Computed values

aqueous cleavage of the Si-C bond of Si(OH)3-C≡CH (a cluster model of a low-k film, as made or after a plasma) by water, 3 further explicit waters, in pure water, associative path | DLPNO-CCSD(T)/CBS//B3LYP-D4 plus ωB97M-V/SMD solvation (remark: this method missed its lab check) | Gibbs free energy barrier at 25 °C (largest rise from the reactants or any preceding minimum) 117.9 kJ mol⁻¹ | log10 of the reaction rate per bond in 1/s from the Eyring equation for pure water at 25 °C -7.9
the gas-phase oxidative addition RhCp + NH3 → RhH(NH2)Cp | PBE0-D3(BJ)//ωB97X-D3(BJ) (remark: the same calculation in ωB97M-V missed its lab check on transition metals' reaction enthalpies) | heat of reaction ΔH at 298 K -117.4 kJ mol⁻¹
orthorhombic ScRhSi [Pnma, No. 62], axes b < a < c | DFT-r2SCAN | length of lattice vector a 6.516 Å | length of lattice vector b 4.061 Å | c-axis lattice parameter 7.213 Å
Si(111) covered by 1 ML H (one per top Si atom), etch step (*Si)SiF3 + HCl(g) → *SiH + SiClF3(g) (HCl breaking the last Si-Si back bond; once the site has reacted with 2 HF), 1.15 nm² cell | ωB97M-V//r2SCAN+rVV10 (remark: not checked against measurements; a better way to the gas may need less; other bonds change too; the product probably lies well above its usual form) | desorption energy of the volatile product 0.28 eV
orthorhombic TaReSi [Ima2, No. 46], r2SCAN structure, axes c < a < b | r2SCAN + SOC | (ρ₀λ)_a, constant mean free path 40.1 ×10⁻¹⁶ Ω m² | (ρ₀λ)_b, constant mean free path 41.8 ×10⁻¹⁶ Ω m² | ρ₀λ product along c (constant mean free path approximation) 55.9 ×10⁻¹⁶ Ω m² | ρ$_{0λ}$ from the directionally averaged conductivity in the constant-mean-free-path approximation 44.9 ×10⁻¹⁶ Ω m²
IrH$_{2}$⁺ formation from gas-phase IrH$_{3}$ (e⁻ + IrH$_{3}$ → IrH$_{2}$⁺ + H + 2e⁻) | ωB97M-V//ωB97X-D3(BJ) (remark: not checked against measurements) | 0 K thermochemical limit for the reaction 11.84 eV
TiN(100) (clean surface), F atom (bonded to Ti of the surface; one of 3 alike) of reacted ClF3 (split into Cl (on Ti) and 3 × F (on Ti)), coverage 0.86 per nm² | PBEsol ΔSCF on r2SCAN+rVV10 geometries (remark: its lab check passed, but had no case like this; other products may be lower) | F 1s core-level binding energy (CLBE, Fermi-level reference, aligned to one measured peak) 683.89 eV
short-circuited W(110)/Hf$_{0.5}$Zr$_{0.5}$O$_{2}$(001)/W(110) capacitor with a polar Pca2_1 film, 8 cation planes thick, ordered alloy, bcc W strained to fit the film, abrupt single-domain model, polarization counted from cubic fluorite, with Al in place of all the outermost cations and 1/2 O removed for each outermost cation at its top interface, polarized toward the top interface | r2SCAN+rVV10 (remark: not checked against measurements) | ratio of the out-of-plane polarization in the middle of the film to that of the bulk 101 %
methylated a-SiO$_{2}$ representing SiOCH, with surface densities of 2.8 nm⁻² for Si-CH$_{3}$ and 1.4 nm⁻² for OH, reaction phenol → OPh* + H* (by O-H scission, opening one of the surface's Si-O bonds), 1.45 nm² cell | optB88-vdW//r2SCAN+rVV10 (remark: not checked against measurements; one patch of a glass that a learned potential made; the slab may have a lower form) | reaction energy from the separated reactants to the adsorbed products -0.84 eV
Langmuir–Hinshelwood step SiN(CH$_{3}$)$_{2}$(a) + H(a) → HN(CH$_{3}$)$_{2}$(a) + Si(a) on the Ni-terminated (100) face of delta-phase Ni$_{2}$Si (cell edges ordered b < a < c) | rev-vdW-DF2 | N-Si bond length in the transition state (breaking bond) 2.00 Å | forming N-H bond distance at the TS 1.39 Å | ν$_{imag}$ of the transition state (magnitude, slab frozen) 1066 cm⁻¹ | net Bader charge on the adsorbate in the activated complex 0.28 e | ZPE(TS) − ZPE(reactant state) -0.02 eV
C14 Laves phase Li$_{2}$Ca, r2SCAN structure | HSE06 + Boltzmann transport with a constant mean free path (remark: the same calculation in r2SCAN missed its lab check; a component's sign depends on the scattering that is assumed) | ordinary Hall effect (OHE) coefficient in a weak a-axis magnetic field at 295 K (negative for electrons) -0.333 ×10⁻¹⁰ m³/C | low-field ordinary Hall coefficient R$_{H}$ at 295 K for B ∥ c -1.73 ×10⁻¹⁰ m³/C | low-field ordinary Hall constant at 295 K, averaged over field directions (positive if hole-like) -0.798 ×10⁻¹⁰ m³/C
Ti-doped polar orthorhombic ZrO$_{2}$ (Pca2₁) with Ti on 6.25% of cation sites, (111) film at -3% biaxial strain, one quasi-random Zr30Ti2O64 cell, single domain, axis 1 the long one and 3 along the polarization as counted from fluorite | DFT-r2SCAN (remark: not checked against measurements) | d$_{33}$,f along the film normal -4.44 pm/V